| Formula | Case | Method | Remark | Result |
|---|---|---|---|---|
| α-cristobalite SiO2(101) with 4.9 single silanols per nm² | reaction O-H* + Si(nPr)Cl3 → O-SiCl3* + C3H8 (first ligand exchange), 1.63 nm² cell | rev-vdW-DF2//r2SCAN+rVV10 | not checked against measurements | adsorption energy of the reactant before it reacts (negative values mean binding) -0.51 eV; reaction energy from separated reactants to separated products -1.13 eV; reaction energy from separated reactants to separated products, best site found -1.21 eV; reaction energy to the adsorbed product state, referenced to the separated reactants, before desorption -1.39 eV; product desorption energy 0.26 eV |
| Si(100)-(2×1), with one Cl on each dimer atom | etch step (*Si)2(*SiCl)Si• + HBr(g) → (*Si)2(*SiCl)SiBr + H(g) (the dangling bond taking Br from HBr), 1.18 nm² cell | rev-vdW-DF2//r2SCAN+rVV10 | not checked against measurements | ΔE_ads before reaction (negative if bound) -0.28 eV; reaction energy from the separated reactants to the separated products 0.44 eV; reaction energy to the adsorbed products, referenced to the separated reactants, excluding desorption 0.37 eV; E_des of the gaseous product 0.07 eV |
| Si0.5Ge0.5(100), with OH on each dimer's Si and H on its Ge, on alternate sides of the row | etch step (*Ge)(*GeH)(*Si)Si(OH) + HF(g) → (*Ge)(*GeH)(*Si)SiF + H2O(g) (HF replacing OH), at the Si that starts bonded to O at 1.66, Si at 2.36, Ge at 2.40 and Ge at 2.47 Å, whose 1.66 Å bond breaks, 1.22 nm² cell | rev-vdW-DF2//r2SCAN+rVV10 | not checked against measurements; one random arrangement of the alloy | ΔE_ads prior to reaction (< 0 when bound) -0.67 eV; reaction energy from separated reactants to separated products -0.38 eV; E(adsorbed products) − E(separated reactants) -0.67 eV; desorption energy of the gas-phase product 0.29 eV |